First-principles data

| crystal | system | functional | remark | result |
|---|---|---|---|---|
| amorphous Ga2O3 | Ga atom (bonded to 4 O at 1.82 to 1.90 Å) (the lower in coupling of 2 such), defect-free, quenched sample 1 | r2SCAN with semicore states | such values missed their lab check; a learned potential made the glass | ⁷¹Ga quadrupole coupling constant (C_Q) 18.7 MHz |
| underdense amorphous InGaZnO4 of density 5.24 g/cm³ | Ga atom (bonded to 4 O at 1.83 to 1.89 Å), defect-free, quenched sample 6 | HSE06 on r2SCAN geometries | such values missed their lab check; a learned potential made the glass | ⁷¹Ga quadrupole coupling constant (C_Q) -19.0 MHz |
| gallium zinc oxide (amorphous, 1 Ga per 2 Zn) | Ga atom (bonded to 5 O; 3.77 Å from the defect) at interstitial H (charge -1; as H on metal; nearest metals Zn at 1.6 Å, Zn at 1.7 Å, Zn at 2.9 Å, Ga at 3.0 Å and Zn at 3.2 Å) | HSE06 on r2SCAN geometries | such values missed their lab check; a learned potential made the glass; usually not the lowest form at this charge | ⁷¹Ga quadrupole coupling constant (C_Q) -13.9 MHz |
| amorphous oxide with a metal composition of In:Ga:Zn = 1:1:2 | Ga atom (bonded to 4 O; 2.95 Å from the defect) at an O vacancy holding two H (charge 0; as two H on metals; the missing O was bonded to 1 In, 1 Ga and 2 Zn; nearest metals In at 1.9 Å, Zn at 2.4 Å, Zn at 2.4 Å, Ga at 2.7 Å and Zn at 3.4 Å) | HSE06 on r2SCAN geometries | such values missed their lab check; a learned potential made the glass; includes a lasting rearrangement of the glass; the sign means little, as η is near 1 | ⁷¹Ga quadrupole coupling constant (C_Q) 12.6 MHz |
| amorphous oxide with a metal composition of In:Ga:Zn = 1:4:1 | Ga atom (bonded to 4 O; 3.71 Å from the defect) at an O vacancy holding two H (charge 0; as two H on metals; the missing O was bonded to 1 In and 2 Ga; nearest metals Ga at 2.1 Å, Ga at 2.4 Å, In at 2.5 Å, Ga at 2.9 Å and Ga at 3.3 Å) | HSE06 on r2SCAN geometries | such values missed their lab check; a learned potential made the glass | ⁷¹Ga quadrupole coupling constant (C_Q) 9.6 MHz |
| amorphous oxide with a metal composition of In:Ga:Zn = 2:1:1 | Ga atom (bonded to 4 O at 1.83 to 1.88 Å), defect-free, quenched sample 6 | LAK on r2SCAN geometries | such values missed their lab check; a learned potential made the glass | ⁷¹Ga quadrupole coupling constant (C_Q) 18.8 MHz |
| amorphous In-Ga-Zn oxide (In:Ga:Zn = 5:1:6) | Ga atom (bonded to 4 O at 1.79 to 1.90 Å), defect-free, quenched sample 2 | HSE06 on r2SCAN geometries | such values missed their lab check; a learned potential made the glass | ⁷¹Ga quadrupole coupling constant (C_Q) 19.9 MHz |
| indium gallium oxide (amorphous, 1 In per 1 Ga) | Ga atom (bonded to 5 O; to 4 O without the defect; 3.70 Å from the defect) at an O vacancy (charge +2; the missing O was bonded to 2 In and 1 Ga; nearest metals In at 2.1 Å, In at 2.4 Å, Ga at 2.6 Å, Ga at 3.6 Å and In at 3.7 Å) | HSE06 on r2SCAN geometries | such values missed their lab check; a learned potential made the glass; includes a lasting rearrangement of the glass | ⁷¹Ga quadrupole coupling constant (C_Q) 20.6 MHz |
| amorphous Ga-Zn oxide (Ga:Zn = 5:1) | Ga atom (with a share of the trapped electrons; neighbours O at 1.92, 1.97 and 1.98 Å; nearest metal Ga at 2.54 Å; 2.86 Å from the defect) at interstitial H (charge -1; as a hydroxyl; nearest metals Zn at 2.4 Å, Ga at 2.4 Å, Ga at 2.9 Å, Ga at 3.1 Å and Ga at 3.6 Å) | r2SCAN | such values missed their lab check; a learned potential made the glass; metals trap two of the electrons, and in HSE06 such forms are almost never as stable as charge +1; includes a lasting rearrangement of the glass | ⁷¹Ga quadrupole coupling constant (C_Q) -26.8 MHz; electric-field-gradient (EFG) asymmetry η 0.71 |
| amorphous oxide with a metal composition of In:Ga:Zn = 2:1:3 | Ga atom (neighbours O at 1.81, 1.84 and 1.87 Å; H at 1.58 Å; nearest metal Zn at 2.93 Å; 1.58 Å from the defect) at interstitial H (charge -1; as H on metal; nearest metals Ga at 1.6 Å, Ga at 2.0 Å, Zn at 2.6 Å, Zn at 3.1 Å and In at 3.3 Å) | LAK on r2SCAN geometries | such values missed their lab check; a learned potential made the glass; usually not the lowest form at this charge | ⁷¹Ga quadrupole coupling constant (C_Q) 8.5 MHz; electric-field-gradient (EFG) asymmetry η 0.55 |
| amorphous In-Ga-Zn oxide (In:Ga:Zn = 3:1:1) | Ga atom (neighbours O at 1.87, 1.90, 1.92 and 2.02 Å; H at 1.67 Å; nearest metal Zn at 2.92 Å; 1.68 Å from the defect) at an O vacancy holding one H (charge +1; as H on metal; the missing O was bonded to 3 In and 1 Ga; nearest metals Ga at 1.7 Å, In at 2.3 Å, In at 2.6 Å, In at 2.7 Å and In at 3.3 Å) | HSE06 on r2SCAN geometries | such values missed their lab check; a learned potential made the glass | ⁷¹Ga quadrupole coupling constant (C_Q) 6.8 MHz; electric-field-gradient (EFG) asymmetry η 0.51 |
| gallium zinc oxide (amorphous, 1 Ga per 1 Zn) | Ga atom (bonded to 4 O at 1.79 to 1.85 Å), defect-free, quenched sample 2 | r2SCAN with semicore states | such values missed their lab check; a learned potential made the glass | ⁷¹Ga quadrupole coupling constant (C_Q) -18.1 MHz |
| amorphous oxide with a metal composition of In:Ga:Zn = 1:3:2 | Ga atom (bonded to 4 O; 3.64 Å from the defect) at interstitial H (charge -1; as a hydroxyl; nearest metals Zn at 2.4 Å, In at 2.7 Å, Ga at 2.7 Å, Zn at 2.7 Å and In at 2.8 Å) | LAK on r2SCAN geometries | such values missed their lab check; a learned potential made the glass; metals trap two of the electrons, and in HSE06 such forms are almost never as stable as charge +1; includes a lasting rearrangement of the glass | ⁷¹Ga quadrupole coupling constant (C_Q) -14.0 MHz |
| amorphous oxide with a metal composition of In:Ga:Zn = 2:3:1 | Ga atom (bonded to 5 O at 1.90 to 2.02 Å), defect-free, quenched sample 2 | r2SCAN with semicore states | such values missed their lab check; a learned potential made the glass | ⁷¹Ga quadrupole coupling constant (C_Q) 17.1 MHz |
| indium gallium oxide (amorphous, 1 In per 5 Ga) | Ga atom (bonded to 4 O; 3.48 Å from the defect) at an O vacancy holding one H (charge -1; as H on metal; the missing O was bonded to 1 In and 2 Ga; nearest metals Ga at 1.9 Å, In at 2.0 Å, Ga at 2.4 Å, Ga at 3.4 Å and Ga at 3.6 Å) | HSE06 on r2SCAN geometries | such values missed their lab check; a learned potential made the glass; metals trap two of the electrons, and in HSE06 such forms are almost never as stable as charge +1 | ⁷¹Ga quadrupole coupling constant (C_Q) -22.8 MHz |
| indium gallium oxide (amorphous, 1 In per 2 Ga) | Ga atom (bonded to 4 O; to 5 O without the defect; 2.51 Å from the defect) at interstitial H (charge -1; as a hydroxyl; nearest metals Ga at 2.5 Å, In at 2.6 Å, Ga at 2.7 Å, In at 2.7 Å and In at 3.5 Å) | LAK on r2SCAN geometries | such values missed their lab check; a learned potential made the glass; metals trap two of the electrons, and in HSE06 such forms are almost never as stable as charge +1; includes a lasting rearrangement of the glass | ⁷¹Ga quadrupole coupling constant (C_Q) 25.6 MHz |